Calculated properties

DFT-PBEsol predicts that a 2D sheet of Fe8S4TeSe3 (remark: doubtful: the cell and its end members may not have kept one structure) has a mixing energy relative to isostructural Fe2SSe and Fe2STe sheets of -0.202 meV/atom.
rSCAN gives a sheet of Fe8S4Te3Se (remark: doubtful: it includes the strain energy of another functional's geometry) a mixing energy relative to isostructural Fe2SSe and Fe2STe sheets of -0.304 meV/atom.